Q: What does LDA on r2SCAN+rVV10 geometries give for substitutional Si on the Hf site with a paired O vacancy at the 180° domain boundary on the (010) plane in polar Pca2₁ HfO2 (wall without tetragonal-mode reversal or polar-layer shift, moving with O kept inside its metal tetrahedron, one q = 0 complex per 53 Å² of wall, located at (0, 0, 0) and (0.25, -0.25, 0.25) in the non-polar parent cell, 3-fold O site) (remark: not checked against measurements; the defect partly reverses its neighbours; the wall slides freely from some places; only estimated from the clean wall's barrier)?
A: The maximum cumulative energy rise as the domain wall passes the defect, easier direction is 1.081 eV and the Ea for domain-wall motion past the defect (overall, hard direction) is 1.487 eV.